* reaction Ru(Me-amd)* + H* → Ru* + HMe-amd* on Ru(0001), HMe-amd: N,N'-dimethylacetamidine, Me-amd: N,N'-dimethylacetamidinate: optB88-vdW//rev-vdW-DF2 (remark: this method puts whole depositions too far uphill) reaction energy with each species adsorbed separately 0.15 eV
* the reaction CH3NH* → CH3* + NH* on Si-terminated hexagonal MoSi2(10-11): optB88-vdW//rev-vdW-DF2 (remark: not checked against measurements) reaction energy with each species adsorbed separately -0.35 eV
* reaction Mo((CH3)3CN)N* → Mo((CH3)3CN)* + N* on Mo/N-terminated β-Mo2N(001): rev-vdW-DF2 (remark: this method missed its lab check; the program warned about an electronic state) activation energy (Ea) relative to the adsorbed reactant state 1.06 eV
* amorphous InGaZnO4 of low density (5.53 g/cm³), O atom (bonded to 1 In and 2 Zn; 2.49 Å from the defect) at interstitial H (charge -1; as H on metal; nearest metals Zn at 1.6 Å, In at 2.0 Å, Zn at 3.2 Å, Zn at 3.3 Å and In at 3.7 Å): HSE06 on r²SCAN geometries (remark: such values missed their lab check; a learned potential made the glass; usually not the lowest form at this charge) ¹⁷O quadrupole coupling constant (C_Q) 5.75 MHz
* amorphous In-Zn oxide (In:Zn = 1:3), O atom (bonded to 1 In and 3 Zn; 3.77 Å from the defect) at interstitial H (charge -1; as H on metal; nearest metals Zn at 1.6 Å, Zn at 1.9 Å, In at 2.9 Å, Zn at 3.0 Å and Zn at 3.0 Å): r²SCAN (remark: not checked against measurements; a learned potential made the glass; usually not the lowest form at this charge; without the cell's charged background, about 0.2 eV higher per unit of positive charge; with the core hole its sign may differ) initial-state O 1s binding energy relative to the average for oxygen in the defect-free film 0.20 eV, defect-induced initial-state shift in the O 1s binding energy of the same atom 0.08 eV
* Y,Sc-codoped polar orthorhombic (Pca2_1) Hf0.5Zr0.5O2 with Y on 3.12% and Sc on 3.12% of the cation sites and compensating vacancies on 1.56% of the O sites, all stresses relaxed to zero, one SQS model Hf15Zr15YScO63, homogeneous (not domain-wall) switching with polar and spacer layers swapped: HSE06 on r²SCAN+rVV10 geometries (remark: the band's highest image may be no saddle; another path to the same state is lower) computed bandgap energy (at the transition state) 5.26 eV
* initially clean α-Al2O3(0001) after 1:2 replacement of oxygen by bromine (2.9 O nm⁻² replaced), reaction O(surface) + Br2(g) → 2 Br(surface) + 1/2 O2(g), A = 1.37 nm² per surface cell: rev-vdW-DF2//r²SCAN+rVV10 (remark: not checked against measurements; a rebuilt layer, which a real surface needn't reach) average reaction energy from zero to this coverage 0.00 eV
* 4H-silicon carbide, W_Si, 4H polytype, charge +1, spin 1/2, on the quasi-cubic site of Si, about Cs symmetry, nucleus: Si with 4 C at 1.88 to 1.91 Å, 3.17 Å from the atom with the most spin, mean of 2 alike: DD-PBE0 on HSE06 geometries spin density integrated over the atom's Voronoi cell 0.008 electrons
* gas-phase dissociative electron attachment e⁻ + Ga(EtCp)Me2 → Ga(EtCp)Me⁻ (rearranged) + CH3: PBE0-D3(BJ)//ωB97X-D3(BJ) (remark: not checked against measurements) thermochemical threshold at 0 K 1.51 eV
* polar o-HfO2 with 6.25% of the cations replaced by Si, ε = 0% (biaxial), (111) film, Hf30Si2O64 SQS supercell, uniform P reversal, oxygen moving across the cation planes via a Pbcm structure: HSE06 on r²SCAN+rVV10 geometries (remark: not checked against measurements) polarization reversal barrier 215.0 meV per formula unit
* H_O in the Ru(0001)/a-SiO2/Ru(0001) stack with 1.1 excess O per nm², interface 1, 1.3 Å from the electrode's outermost plane, site bonded to 1 Ru and 1 Si, 10.5×10¹³ /cm²: HSE (remark: one site in one model; the defect moves or rebonds away from this site; run without spin; not checked against measurements) defect formation energy at the electrode Fermi level, referenced to H2 and O2 molecules 2.73 eV
* gas-phase dissociative ionization e⁻ + MoCp2H2 → MoCpH2⁺ (rearranged) + Cp + 2 e⁻: PBE0-D3(BJ)//ωB97X-D3(BJ) (remark: not checked against measurements) thermochemical threshold at 0 K 11.50 eV
* O vacancy at the 180° domain boundary on the (100) plane in polar Pca2₁ Hf0.5Zr0.5O2, with the tetragonal pattern reversed and the polar layers in register, cations ordered in planes that alternate along c, charge +1, defect at (0.25, 0.75, 0.25) of the non-polar parent's cell, 3-fold O site, one defect per 51 Å² of wall: r²SCAN on r²SCAN+rVV10 geometries (remark: not checked against measurements; the wall doesn't stay at some places; the wall slides freely from some places; uncorrected for its images' field, which can attract the wall) E_bind (defect–wall, positive when attractive) 0.553 eV
* vacant O site near the boundary between non-crystalline SiO2 and non-crystalline InGaZnO4 (model 2), 0.4 Å from interface 1 in a-SiO2, coordinated by 2 In and 1 Si: HISS (remark: one site in one model; includes a wider rearrangement of the stack; the same calculation in HSE06 missed its lab check) ε(+2/0) − E_VBM, a-InGaZnO4 2.11 eV
* ZnCl2···HCOOH precursor complex on the gas-phase protolysis pathway to Zn(HCOO)Cl + HCl, calculated as a singlet: ωB97X-D3(BJ) interatomic distance R(Zn-Cl) for the bond cleaved during the reaction 2.18 Å, Zn-Cl Mayer bond order (bond broken by the reaction) 0.85, interatomic distance R(H-O) for the bond cleaved during the reaction 1.00 Å, H-O Mayer bond order (bond broken by the reaction) 0.86, Zn-O internuclear distance for the bond formed in going from reactants to products 2.07 Å, Mayer bond order of the new Zn–O bond made by the reaction 0.34
* anion dissociation (AsOCl2⁻ → AsCl2 + O⁻, gas phase): ωB97M-V//ωB97X-D3(BJ) (remark: not checked against measurements) E_diss at 0 K 5.97 eV
* Mo(110)/m-HfO2(010)/Mo(110) stack with an interstitial O, at interface 2, 1.4 Å away from the last atomic plane of the electrode, 9.4×10¹³ cm⁻²: LAK (remark: one site in one model; not checked against measurements) formation energy at the metal gate Fermi level, chemical potential from O2 molecules -4.93 eV
* bond scission of adsorbed CH3CH2CH2 that gives CH3CH2CH* and H* on cobalt (0001): r²SCAN+rVV10//rev-vdW-DF2 (remark: not checked against measurements) reaction energy with each species adsorbed separately 0.08 eV
* H-passivated Si(001)-(2×1) with +3.0% biaxial in-plane strain, reaction SiCl2(g) + H* → SiHCl2* (insertion in a surface bond) at a surface Si atom, lateral cell area of 2.51 nm²: transition-state theory on HSE06-D3(BJ)//r²SCAN+rVV10 (remark: not checked against measurements) lg(k/s⁻¹), adsorbed state → TS, at 800 °C 8.7, lg(k/s⁻¹), adsorbed state → TS, at 1000 °C 9.3
* silylated SiO2 (α-cristobalite, (101) face) with 2.4 –OSi(CH₃)₃ and 2.4 residual OH per nm², F atom (bonded to Hf; one of 4 alike) of intact adsorbed HfF4, at a coverage of 0.61/nm²: PBEsol ΔSCF on r²SCAN+rVV10 geometries (remark: not checked against measurements; one of several forms of this termination) EB(F 1s) − EB(F 1s, F bonded to Hf in HfF4 gas) -2.46 eV
* a-Si2N2O surface with 1.7 NH2 nm⁻², 3.4 OH nm⁻² and 3.4 NH nm⁻², reaction O-H* + AsH3 → O-AsH2* + H2, 10 Pa gas pressure, 1.18 nm² cell: transition-state theory on rev-vdW-DF2//r²SCAN+rVV10 (remark: this method missed its lab check on sticking probabilities; its edge-sharing tetrahedra may be unusually reactive; one patch of a glass that a learned potential made; the slab has a lower form; with estimated vibrations) log10 k_fwd (k_fwd in s⁻¹, adsorbed reactant) at 250 °C -10.1
* fifth transition state in the aqueous cleavage of the Si-Ge bond of SiF3-GeH3 (a cluster model of SiGe) by OH⁻, 3 further explicit waters, etchant at 1 mol/L, associative path; at this point: H transfer: B3LYP-D4/C-PCM silicon–germanium separation along the bond to the leaving group 4.198 Å, magnitude of the imaginary wavenumber 869 cm⁻¹
* Cl transfer from adsorbed Al(N(CH3)2)2Cl to the Al-terminated Al3Ta(110) surface to leave adsorbed Al(N(CH3)2)2: rev-vdW-DF2 (remark: this method missed its lab check; the top lies below the separated reactants or products) activation energy (Ea) relative to the adsorbed reactant state 0.60 eV, apparent activation energy relative to the gas-phase reactant -2.51 eV
* O interstitial in amorphous Ga-Zn-O (Ga:Zn = 1:5), peroxide dumbbell when relaxed at charge 0, O–Zn bonds of 1.93/2.08 Å at one end and 1.94/1.98 Å at the other, εF at CBM, vs. ½O2: HSE06 (relaxed in HSE06) (remark: a learned potential made the glass; not checked against measurements, and a related check on crystals missed; one site in one model; a lower form of another sort isn't counted) energy of formation for charge state -1 0.32 eV